Relaxed structures from a DFT study of interstitial Al at the 90° Shockley partial in Si (Fd-3m)

They can include metastable forms and reference structures, such as a clean host or a free molecule. Learned potentials proposed many of the starting structures, and made any amorphous part.

The defect in the dipole's cell (AlSi576, charge +1), relaxed in r2SCAN:
577
Lattice="18.8433 -18.9121 -0.0004 21.0148 18.9121 -0.0003 0 0 15.3992" pbc="T T T"
Si 16.452 -13.004 0.037
Si 23.09 -12.983 0.045
Si 18.668 -12.21 0.036
Si 25.263 -12.142 0.044
Si 11.926 -9.863 0.026
Si 18.635 -9.85 0
Si 25.241 -9.802 0.001
Si 7.477 -6.655 0.046
Si 9.708 -5.792 0.043
Si 30.657 3.425 0.02
Si 30.688 5.827 0.02
Si 32.935 6.646 0.031
Si 26.251 9.061 0.002
Si 21.789 9.844 -0.002
Si 28.491 9.859 0.028
Si 15.19 12.162 0.043
Si 21.767 12.202 0.03
Si 17.382 12.944 0.013
Si 23.979 12.996 0.041
Si 17.316 15.279 0.03
Si 21.013 -16.151 0.088
Si 16.554 -15.363 0.075
Si 9.7 -3.375 0.065
Si 31.997 -2.898 0.147
Si 5.08 -2.748 0.099
Si 38.094 -0.408 0.089
Si 35.886 0.381 0.063
Si 35.363 2.714 0.078
Si 8.645 2.9 0.13
Si 4.346 3.574 0.096
Si 23.888 15.356 0.076
Si 19.473 16.139 0.062
Si 4.75 -0.392 0.248
Si 2.495 0.403 0.169
Si 9.092 0.621 0.527
Si 32.711 -0.621 0.768
Si 11.358 0.629 1.427
Si 15.733 -0.4 1.701
Si 28.898 -0.425 1.725
Si 19.883 -3.556 1.847
Si 13.148 -3.479 1.826
Si 26.469 -3.54 1.849
Si 15.446 -2.747 1.828
Si 22.116 -2.744 1.849
Si 22.348 -0.391 1.799
Si 17.992 0.39 1.771
Si 24.584 0.419 1.776
Si 18.272 2.739 1.83
Si 11.771 2.911 1.79
Si 20.507 3.544 1.846
Si 13.985 3.596 1.813
Si 15.269 -9.882 1.923
Si 21.952 -9.84 1.924
Si 28.522 -9.792 1.881
Si 17.506 -9.084 1.918
Si 24.15 -9.024 1.921
Si 30.746 -6.783 1.888
Si 17.545 -6.715 1.882
Si 24.176 -6.676 1.888
Si 13.084 -5.861 1.879
Si 19.778 -5.917 1.881
Si 26.387 -5.888 1.877
Si 28.696 -2.799 1.879
Si 34.813 -0.589 1.892
Si 24.931 2.759 1.854
Si 27.225 3.504 1.864
Si 14.049 5.935 1.854
Si 20.624 5.902 1.878
Si 27.315 5.88 1.898
Si 16.256 6.697 1.876
Si 22.854 6.699 1.889
Si 9.685 6.803 1.87
Si 16.286 9.039 1.916
Si 22.898 9.061 1.921
Si 11.905 9.811 1.88
Si 18.486 9.835 1.92
Si 25.128 9.848 1.931
Si 17.699 -16.155 2.001
Si 19.895 -15.353 2.005
Si 19.787 -12.997 1.964
Si 15.273 -12.268 1.951
Si 21.986 -12.196 1.963
Si 10.811 -9.034 1.951
Si 10.828 -6.628 1.956
Si 32.936 -6.016 1.991
Si 6.324 -5.887 1.976
Si 6.255 -3.515 2.011
Si 35.119 -2.905 1.991
Si 8.474 -2.651 2.025
Si 31.721 2.658 2.001
Si 5.441 2.769 2.031
Si 34.072 3.385 1.975
Si 7.567 3.664 2.042
Si 34.047 5.802 1.955
Si 7.508 5.996 1.974
Si 29.577 6.635 1.956
Si 29.602 9.037 1.955
Si 18.462 12.185 1.955
Si 25.113 12.218 1.961
Si 20.656 12.989 1.961
Si 20.561 15.343 1.996
Si 22.752 16.147 2.008
Si 32.944 -3.692 2.116
Si 1.43 -0.406 2.091
Si 39.036 0.398 2.067
Si 31.14 0.346 2.237
Si 5.816 0.422 2.197
Si 8.093 -0.312 2.386
Si 12.371 -0.307 3.423
Si 14.661 0.403 3.602
Si 27.8 0.387 3.647
Si 12.028 -2.65 3.743
Si 19.052 -0.407 3.711
Si 25.586 -0.396 3.708
Si 21.296 0.407 3.731
Si 14.989 2.747 3.73
Si 10.771 3.76 3.74
Si 18.626 -9.861 3.846
Si 25.225 -9.823 3.849
Si 14.161 -9.065 3.843
Si 20.843 -9.062 3.843
Si 27.421 -9.046 3.808
Si 14.194 -6.681 3.807
Si 20.874 -6.704 3.809
Si 27.423 -6.725 3.8
Si 29.642 -6.051 3.798
Si 16.446 -5.914 3.801
Si 23.088 -5.897 3.808
Si 29.662 -3.745 3.798
Si 16.544 -3.549 3.761
Si 23.184 -3.544 3.774
Si 18.803 -2.76 3.768
Si 25.403 -2.75 3.769
Si 28.308 2.705 3.815
Si 21.584 2.756 3.773
Si 17.211 3.534 3.759
Si 23.839 3.556 3.785
Si 17.319 5.89 3.798
Si 23.956 5.916 3.814
Si 10.777 6.066 3.783
Si 12.995 6.741 3.784
Si 19.535 6.688 3.808
Si 26.208 6.688 3.828
Si 19.576 9.044 3.842
Si 13.001 9.062 3.809
Si 21.011 -16.156 3.936
Si 16.519 -15.382 3.903
Si 16.433 -13.019 3.879
Si 23.083 -12.992 3.894
Si 18.653 -12.222 3.879
Si 25.254 -12.156 3.892
Si 11.924 -9.868 3.87
Si 7.479 -6.656 3.897
Si 9.71 -5.793 3.893
Si 9.702 -3.376 3.914
Si 5.08 -2.75 3.948
Si 37.88 -0.418 3.949
Si 35.56 0.35 3.947
Si 35.307 2.715 3.9
Si 4.342 3.568 3.944
Si 30.682 5.822 3.909
Si 32.931 6.638 3.883
Si 26.25 9.064 3.855
Si 15.204 9.816 3.851
Si 21.789 9.844 3.851
Si 28.491 9.859 3.882
Si 15.185 12.145 3.909
Si 21.766 12.203 3.883
Si 17.364 12.958 3.895
Si 23.979 12.995 3.891
Si 23.887 15.353 3.927
Si 19.454 16.149 3.929
Si 31.783 -2.867 4
Si 2.5 0.401 4.016
Si 8.646 2.899 3.979
Si 30.643 3.421 3.951
Si 17.303 15.301 3.96
Si 4.754 -0.394 4.097
Si 31.171 -0.623 4.416
Si 9.095 0.621 4.376
Si 11.359 0.629 5.277
Si 28.957 -0.647 5.373
Si 15.73 -0.401 5.555
Si 17.986 0.39 5.63
Si 11.771 2.912 5.64
Si 28.519 -9.793 5.731
Si 30.737 -6.784 5.735
Si 17.555 -6.702 5.731
Si 24.15 -6.707 5.737
Si 13.086 -5.863 5.728
Si 19.787 -5.91 5.731
Si 26.354 -5.942 5.723
Si 19.891 -3.551 5.697
Si 26.402 -3.611 5.699
Si 13.149 -3.481 5.676
Si 28.608 -2.931 5.692
Si 15.446 -2.748 5.68
Si 22.125 -2.743 5.699
Si 22.351 -0.39 5.663
Si 24.586 0.421 5.652
Si 18.271 2.738 5.683
Si 24.927 2.763 5.715
Si 20.505 3.545 5.701
Si 27.216 3.52 5.741
Si 13.984 3.597 5.663
Si 14.047 5.936 5.706
Si 20.623 5.902 5.731
Si 16.255 6.694 5.729
Si 22.853 6.7 5.743
Si 9.684 6.802 5.72
Si 11.902 9.812 5.732
Si 17.677 -16.156 5.835
Si 19.878 -15.36 5.845
Si 13.083 -13.029 5.81
Si 19.776 -13.005 5.809
Si 15.31 -12.222 5.801
Si 21.975 -12.208 5.81
Si 15.289 -9.851 5.772
Si 21.938 -9.855 5.773
Si 17.521 -9.065 5.766
Si 10.813 -9.036 5.801
Si 24.134 -9.048 5.77
Si 10.83 -6.63 5.804
Si 32.917 -5.984 5.823
Si 6.326 -5.888 5.827
Si 34.166 3.511 5.834
Si 27.313 5.89 5.759
Si 7.506 5.995 5.823
Si 29.574 6.646 5.826
Si 16.285 9.035 5.771
Si 29.602 9.043 5.813
Si 22.899 9.061 5.773
Si 18.485 9.832 5.773
Si 25.129 9.85 5.784
Si 18.46 12.181 5.813
Si 25.115 12.218 5.812
Si 20.651 12.995 5.81
Si 20.561 15.352 5.85
Si 32.865 -3.65 5.902
Si 6.258 -3.516 5.86
Si 34.998 -2.778 5.856
Si 8.476 -2.651 5.874
Si 1.399 -0.407 5.907
Si 38.988 0.394 5.868
Si 31.933 2.676 5.868
Si 5.441 2.768 5.879
Si 7.567 3.664 5.891
Si 22.752 16.149 5.856
Si 34.576 -0.437 5.953
Si 5.821 0.423 6.042
Si 8.097 -0.312 6.235
Si 32.298 0.34 6.201
Si 12.37 -0.307 7.274
Si 28.013 0.319 7.36
Si 25.724 -0.399 7.511
Si 14.658 0.403 7.454
Si 29.652 -3.742 7.634
Si 16.548 -3.547 7.612
Si 23.193 -3.536 7.629
Si 18.809 -2.759 7.62
Si 12.028 -2.651 7.593
Si 25.412 -2.744 7.617
Si 19.055 -0.406 7.567
Si 21.3 0.406 7.59
Si 14.986 2.748 7.582
Si 28.381 2.664 7.622
Si 21.585 2.755 7.627
Si 17.208 3.532 7.61
Si 23.841 3.556 7.643
Si 10.77 3.762 7.591
Si 17.318 5.887 7.648
Si 10.776 6.068 7.634
Si 12.994 6.746 7.636
Si 16.454 -12.995 7.731
Si 23.08 -12.994 7.741
Si 18.669 -12.208 7.73
Si 25.252 -12.158 7.741
Si 11.929 -9.857 7.724
Si 18.636 -9.848 7.697
Si 25.223 -9.824 7.699
Si 14.168 -9.057 7.694
Si 20.851 -9.054 7.694
Si 27.421 -9.047 7.66
Si 7.48 -6.654 7.749
Si 14.197 -6.675 7.658
Si 20.881 -6.696 7.661
Si 27.424 -6.728 7.651
Si 29.644 -6.047 7.652
Si 16.451 -5.91 7.652
Si 23.095 -5.892 7.659
Si 9.711 -5.794 7.742
Si 30.71 5.799 7.748
Si 23.957 5.916 7.668
Si 19.533 6.687 7.659
Si 26.208 6.692 7.684
Si 32.946 6.656 7.736
Si 19.577 9.042 7.692
Si 12.999 9.068 7.661
Si 26.251 9.068 7.709
Si 15.198 9.835 7.695
Si 21.788 9.847 7.699
Si 28.492 9.861 7.737
Si 15.174 12.17 7.741
Si 21.767 12.205 7.728
Si 17.352 12.988 7.729
Si 23.979 12.998 7.739
Si 21.004 -16.155 7.777
Si 16.554 -15.355 7.76
Si 9.703 -3.377 7.763
Si 31.783 -2.877 7.838
Si 5.084 -2.747 7.794
Si 37.962 -0.401 7.814
Si 2.486 0.401 7.838
Si 35.708 0.4 7.822
Si 35.357 2.754 7.764
Si 8.645 2.9 7.829
Si 30.718 3.385 7.772
Si 4.337 3.566 7.79
Si 17.263 15.34 7.769
Si 23.892 15.357 7.773
Si 19.437 16.154 7.771
Si 4.745 -0.392 7.93
Si 31.348 -0.595 8.239
Si 9.097 0.623 8.225
Si 11.359 0.63 9.127
Si 29.09 -0.604 9.19
Si 15.729 -0.401 9.406
Si 26.44 -3.578 9.545
Si 13.148 -3.48 9.527
Si 28.655 -2.882 9.537
Si 15.446 -2.748 9.53
Si 22.403 -0.39 9.495
Si 17.986 0.389 9.481
Si 24.666 0.405 9.46
Si 18.268 2.738 9.533
Si 11.77 2.913 9.491
Si 20.502 3.544 9.55
Si 13.982 3.6 9.515
Si 15.297 -9.842 9.624
Si 21.949 -9.844 9.624
Si 28.52 -9.79 9.583
Si 17.528 -9.058 9.618
Si 24.144 -9.035 9.62
Si 30.74 -6.771 9.59
Si 17.56 -6.696 9.583
Si 24.167 -6.691 9.588
Si 13.086 -5.861 9.579
Si 19.793 -5.905 9.582
Si 26.373 -5.916 9.572
Si 19.9 -3.546 9.55
Si 22.136 -2.739 9.553
Si 24.962 2.752 9.551
Si 27.263 3.491 9.554
Si 14.046 5.94 9.557
Si 20.623 5.9 9.579
Si 27.332 5.87 9.594
Si 16.254 6.699 9.575
Si 22.851 6.702 9.591
Si 9.684 6.805 9.572
Si 16.284 9.041 9.61
Si 22.899 9.063 9.62
Si 11.902 9.822 9.586
Si 18.482 9.841 9.615
Si 25.127 9.854 9.633
Si 18.459 12.193 9.643
Si 17.703 -16.144 9.69
Si 19.898 -15.349 9.698
Si 13.097 -13.016 9.663
Si 19.789 -12.994 9.661
Si 15.323 -12.211 9.653
Si 21.986 -12.198 9.662
Si 10.816 -9.032 9.653
Si 10.83 -6.627 9.657
Si 32.925 -5.976 9.673
Si 6.324 -5.882 9.675
Si 32.876 -3.643 9.744
Si 6.258 -3.511 9.708
Si 35.016 -2.77 9.699
Si 8.477 -2.65 9.722
Si 39.061 0.412 9.721
Si 31.977 2.654 9.716
Si 5.437 2.77 9.727
Si 34.19 3.527 9.686
Si 7.564 3.665 9.74
Si 7.505 5.997 9.673
Si 29.594 6.625 9.665
Si 29.61 9.032 9.66
Si 25.114 12.222 9.66
Si 20.654 12.995 9.654
Si 20.563 15.35 9.683
Si 22.755 16.15 9.699
Si 1.444 -0.401 9.761
Si 34.697 -0.417 9.781
Si 5.816 0.423 9.881
Si 8.093 -0.311 10.078
Si 32.448 0.33 10.056
Si 12.366 -0.307 11.124
Si 28.058 0.347 11.175
Si 14.655 0.403 11.303
Si 12.026 -2.65 11.443
Si 19.072 -0.406 11.408
Si 25.759 -0.389 11.359
Si 21.326 0.403 11.42
Si 14.986 2.747 11.43
Si 10.768 3.763 11.441
Si 18.643 -9.841 11.548
Si 14.171 -9.054 11.546
Si 20.858 -9.048 11.545
Si 27.427 -9.033 11.511
Si 14.198 -6.673 11.509
Si 20.889 -6.69 11.512
Si 27.434 -6.71 11.503
Si 29.652 -6.017 11.507
Si 16.452 -5.908 11.502
Si 23.105 -5.884 11.51
Si 29.671 -3.704 11.495
Si 16.549 -3.545 11.461
Si 23.215 -3.528 11.481
Si 18.81 -2.757 11.468
Si 25.442 -2.733 11.469
Si 28.401 2.681 11.472
Si 21.592 2.754 11.467
Si 17.206 3.536 11.459
Si 23.849 3.55 11.471
Si 17.317 5.892 11.496
Si 23.96 5.912 11.508
Si 10.775 6.069 11.485
Si 19.533 6.688 11.504
Si 26.212 6.683 11.516
Si 12.993 6.75 11.488
Si 19.578 9.042 11.532
Si 13 9.074 11.513
Si 15.205 9.826 11.54
Si 21.789 9.845 11.547
Si 21.012 -16.15 11.633
Si 16.573 -15.345 11.614
Si 16.465 -12.987 11.583
Si 23.086 -12.987 11.594
Si 18.679 -12.2 11.582
Si 25.258 -12.15 11.593
Si 11.932 -9.855 11.576
Si 25.23 -9.815 11.551
Si 7.477 -6.651 11.594
Si 9.709 -5.791 11.593
Si 9.7 -3.374 11.614
Si 5.084 -2.747 11.643
Si 35.812 0.419 11.634
Si 35.38 2.762 11.613
Si 30.747 3.363 11.617
Si 4.344 3.572 11.644
Si 30.724 5.787 11.597
Si 32.954 6.657 11.587
Si 26.252 9.062 11.551
Si 28.49 9.865 11.576
Si 15.19 12.157 11.578
Si 21.769 12.203 11.574
Si 17.367 12.979 11.572
Si 23.981 12.998 11.588
Si 17.295 15.328 11.596
Si 23.892 15.356 11.619
Si 19.463 16.151 11.612
Si 31.808 -2.852 11.685
Si 38.036 -0.399 11.654
Si 2.519 0.408 11.691
Si 8.642 2.901 11.679
Si 4.765 -0.39 11.783
Si 31.415 -0.553 12.073
Si 9.086 0.622 12.076
Si 11.352 0.629 12.977
Si 29.034 -0.565 13.075
Si 15.732 -0.401 13.251
Si 22.406 -0.39 13.34
Si 17.991 0.39 13.32
Si 24.667 0.412 13.298
Si 11.768 2.911 13.339
Si 28.524 -9.782 13.433
Si 30.748 -6.754 13.441
Si 17.56 -6.696 13.432
Si 24.17 -6.687 13.442
Si 13.085 -5.861 13.429
Si 19.793 -5.904 13.431
Si 26.377 -5.911 13.428
Si 26.444 -3.574 13.413
Si 13.147 -3.479 13.377
Si 19.9 -3.545 13.397
Si 28.661 -2.86 13.41
Si 15.445 -2.747 13.378
Si 22.138 -2.738 13.398
Si 18.273 2.739 13.379
Si 24.946 2.757 13.391
Si 20.508 3.545 13.393
Si 27.236 3.5 13.384
Si 13.982 3.596 13.362
Si 14.048 5.935 13.404
Si 20.624 5.903 13.426
Si 27.322 5.877 13.436
Si 16.254 6.699 13.426
Si 22.855 6.699 13.436
Si 9.686 6.81 13.422
Si 11.904 9.834 13.439
Si 17.704 -16.146 13.548
Si 13.101 -13.02 13.515
Si 19.79 -12.992 13.515
Si 15.326 -12.213 13.505
Si 21.988 -12.195 13.514
Si 15.297 -9.843 13.475
Si 21.951 -9.841 13.476
Si 17.528 -9.059 13.468
Si 10.813 -9.033 13.502
Si 24.147 -9.03 13.472
Si 10.829 -6.627 13.506
Si 32.947 -6.002 13.513
Si 6.323 -5.885 13.525
Si 32.933 -3.677 13.548
Si 35.062 -2.794 13.527
Si 34.208 3.52 13.543
Si 7.509 6.001 13.524
Si 29.579 6.645 13.489
Si 16.285 9.042 13.463
Si 29.603 9.044 13.498
Si 22.899 9.061 13.468
Si 18.489 9.827 13.46
Si 25.129 9.849 13.48
Si 18.471 12.173 13.483
Si 25.113 12.219 13.51
Si 20.661 12.988 13.503
Si 20.574 15.342 13.531
Si 22.763 16.148 13.549
Si 19.899 -15.347 13.555
Si 6.254 -3.513 13.56
Si 8.473 -2.649 13.574
Si 1.475 -0.4 13.608
Si 34.821 -0.429 13.56
Si 39.109 0.417 13.564
Si 31.99 2.668 13.592
Si 5.44 2.772 13.58
Si 7.567 3.668 13.592
Si 5.811 0.424 13.745
Si 8.089 -0.311 13.936
Si 32.599 0.356 13.9
Al 30.488 -0.818 15.047
Si 12.368 -0.307 14.972
Si 27.929 0.367 15.086
Si 14.659 0.403 15.15
Si 16.546 -3.548 15.309
Si 23.196 -3.532 15.332
Si 18.806 -2.758 15.314
Si 25.416 -2.731 15.324
Si 12.025 -2.65 15.292
Si 19.063 -0.406 15.251
Si 25.666 -0.381 15.252
Si 21.313 0.405 15.261
Si 14.988 2.747 15.279
Si 28.33 2.701 15.317
Si 21.59 2.755 15.316
Si 17.21 3.534 15.306
Si 23.847 3.551 15.323
Si 10.77 3.761 15.29
Si 17.319 5.89 15.345
Si 10.777 6.067 15.333
Si 12.996 6.743 15.333
Si 14.163 -9.062 15.395
Si 20.851 -9.053 15.396
Si 27.442 -9.014 15.362
Si 14.195 -6.678 15.359
Si 20.882 -6.695 15.362
Si 27.455 -6.682 15.355
Si 29.682 -5.976 15.365
Si 16.448 -5.912 15.351
Si 23.097 -5.887 15.36
Si 29.748 -3.627 15.374
Si 23.958 5.912 15.358
Si 19.535 6.689 15.355
Si 26.211 6.682 15.368
Si 19.577 9.045 15.388
Si 13.004 9.065 15.356
Si 15.205 9.828 15.396
